DFT results

Task: estimate the DFT (r2SCAN) result for magnesium hexafluorostannate (MgSnF6) (space group #225) (remark: doubtful).
Answer: theoretical direct gap E_g,dir 6.039 eV

Task: estimate the DFT (r2SCAN) result for Ag2B2S2TeSe (space group #5).
Answer: hole effective mass (harmonic mean over directions) 0.544 m_e